Crystal & System & Theory & Remark & E$_{B}$(C 1s) (adsorbate-free surface E$_{vac}$ = 0, calibrated to one experimental line) [eV] \\
\hline
dried amorphous SiO$_{2}$ surface with strained, exposed Si and a free OH density of 1.4 nm⁻² & C atom (in C11H13Hf; bonded to 3 H and Hf) of reacted HfCp2Me2 (split into C11H13Hf (on O) and CH3 (on Si)), surface coverage 0.69 nm⁻² & HSE06 ΔSCF on r2SCAN+rVV10 geometries & its lab check passed, but had no case like this; one small patch, and a learned potential made the glass; the surface is metastable, as it has a lower form; other products may be lower & 288.62 \\